Calculated properties

Crystal & Symmetry & System & Functional & Remark & Result \\
\hline
AgMgGaTe3 & #20 & - & HSE06+D3 & - & mean atomic volume 30.1 Å³ per atom \\
foordite (tin niobate) & - & - & the study of doping limits (r²SCAN, against HSE06's band edges) & - & n-type Fermi-level pinning position below the conduction band edge 0.33 eV \\
BiAsTe3 & #11 & magnesium dopant on an arsenic site (Mg(As)) & a hydrogen-like model (on r²SCAN+rVV10's band mass) & a hydrogen-like estimate & acceptor level above the VBM 0.00 eV; depth of the defect's deepest level from the nearer band edge 0.00 eV \\
Mg24ZnNi7O32 & #221 & - & r²SCAN+U & - & modulus of rigidity (G) 129 GPa; E 311 GPa \\
Cu2AlBO4 & #82 & - & an optimally tuned hybrid (PBE-based) & - & tuned short-range exact-exchange admixture 34.0 %; WF spread Ω for the orbital used to tune the hybrid 1.13 Å² \\
Zr5Zn39 & C2/m & - & r2SCAN & - & mean atomic volume 15.0 Å³ per atom \\
neodymium orthoantimonate & #15 & - & HSE06 & - & formation enthalpy -2.35 eV/atom \\
(01-18) MnNi4Ga3 surface & #166 & - & r2SCAN & - & surface energy 1.42 J/m^2 \\
(21-31) SrPd3In2 surface & #191 & - & r²SCAN+rVV10 & - & surface energy 1.31 J/m^2 \\
Th2Al2C3 & #58 & - & r2SCAN & - & modulus of rigidity (G) 111 GPa; E 267 GPa \\
CaZrN2 & #166 & - & r2SCAN & - & bulk modulus K 175 GPa \\
Li2CdGe & #225 & - & r²SCAN+rVV10 & - & mass per unit volume 5.16 g/cm³; E_hull (compound itself excluded from the hull) 67 meV per atom; cohesive energy (E_coh) 2.41 eV/atom; D(EF) 0.31 per eV per atom \\
CaZnOS & P63mc & N on S's site & the study of a defect (r²SCAN, against HSE06's band edges) & - & ΔHf of the defect at EF = E_VBM + Eg/2 in its most favorable growth limit 1.70 eV \\
anti-Ruddlesden-Popper Ba4Bi2O & - & - & HSE06 & - & computed band gap 1.06 eV \\
(11-20) rhombohedral barium carbodiimide surface & - & - & r2SCAN & - & surface energy 0.23 J/m^2 \\
CsCl-type RuSi & Pm-3m & (210) surface & PBEsol & - & vacuum work function 4.75 eV \\
(11-22) Mn2SbTe surface & #187 & - & RPBE & - & RPBE adsorption energy of N 0.57 eV \\
(201) Zr4ON3 surface & #65 & - & r2SCAN & - & surface energy 1.53 J/m^2 \\
LaBi15O24 & P1 & - & r²SCANh & - & computed energy gap including spin-orbit interaction 3.35 eV; mass per unit volume 8.44 g/cm³; E_hull (compound itself excluded from the hull) 30 meV per atom \\
Ti2VO5 & #15 & element: V & PBEsol+U+V (U and V by linear response) & - & PBEsol+U+V max. site moment 2.20 Bohr magnetons \\
TiTcGa & I4mm & (110) surface & RPBE & - & RPBE adsorption energy of H -0.72 eV; RPBE adsorption energy of S -2.20 eV; hydrogen adsorption energy minus sulfur adsorption energy calculated with the RPBE functional 1.48 eV \\
Bi4TeS5 & #11 & - & r²SCAN+rVV10 & - & bulk modulus K 27 GPa \\
bixbyite lanthanum(III) oxide & - & chlorine dopant on an oxygen site (Cl(O)) & the study of a defect in HSE06 (with r²SCAN's lattice and size correction) & - & donor level below the CBM (HSE06) 0.64 eV; HSE06 depth of the defect's deepest level from the nearer band edge 0.64 eV \\
tetragonal strontium hafnium oxide & - & - & r2SCAN & no self-trapped carrier was found & electron self-trapping energy 0.00 eV \\